Computed values

- amorphous SiO2 carrying 2.1 Me3SiO and 2.1 OH per square nanometre, one impact of a neutral 25 eV Ar atom, normal incidence, aimed 0.1 Å from the highest Si atom, on a line passing 1.55 Å from H 1.8 Å above the top and 1.67 Å from H 1.9 Å above the top, slab at 0 K, depth measured below the host's highest atom, negative above it: r2SCAN molecular dynamics (remark: the total energy wasn't well conserved; one trajectory, not a mean; a learned potential made the glass) instantaneous projectile kinetic energy (t = 49.1 fs) 1.04 eV, instantaneous projectile kinetic energy (t = 72.6 fs) 1.55 eV, instantaneous projectile kinetic energy (t = 94.1 fs) 1.66 eV, instantaneous projectile kinetic energy (t = 115.6 fs) 1.67 eV
- bare amorphous Al2O3, one impact of a neutral 50 eV Ar atom, incident along the normal, aimed at a point 0.1 Å from the highest Al atom, on a line that passes 0.10 Å from Al 0.5 Å below the top and 1.69 Å from O at the top, slab at 0 K, depths below the host's highest atom, negative above it: r2SCAN molecular dynamics (remark: one trajectory, not a mean; a learned potential made the glass) instantaneous projectile kinetic energy (t = 39.1 fs) 1.13 eV, instantaneous projectile kinetic energy (t = 65.2 fs) 1.34 eV, instantaneous projectile kinetic energy (t = 89.1 fs) 1.38 eV, instantaneous projectile kinetic energy (t = 113.2 fs) 1.43 eV, instantaneous projectile kinetic energy (t = 136.3 fs) 1.43 eV
- Si(110), with one H on each top Si atom, one impact of a neutral 25 eV Ar atom, incident along the normal, on a line that passes 1.30 Å from H 1.2 Å above the top and 1.31 Å from Si at the top, slab at 0 K, depths below the host's highest atom, negative above it: r2SCAN molecular dynamics (remark: one trajectory, not a mean) instantaneous projectile kinetic energy (t = 42.4 fs) 11.69 eV, instantaneous projectile kinetic energy (t = 50.9 fs) 10.06 eV, instantaneous projectile kinetic energy (t = 61.2 fs) 3.65 eV, instantaneous projectile kinetic energy (t = 102.8 fs) 0.66 eV, instantaneous projectile kinetic energy (t = 207.5 fs) 0.76 eV, instantaneous projectile kinetic energy (t = 304.3 fs) 1.90 eV
- bare monoclinic HfO2(-111), one impact of a neutral 25 eV Kr atom, incident along the normal, aimed at a point 0.1 Å from the highest Hf atom, on a line that passes 1.69 Å from O at the top and 0.10 Å from Hf 0.9 Å below the top, slab at 0 K, at the moment of the greatest force on the projectile: r2SCAN molecular dynamics (remark: the total energy wasn't well conserved; one trajectory, not a mean) E_k(projectile) 3.04 eV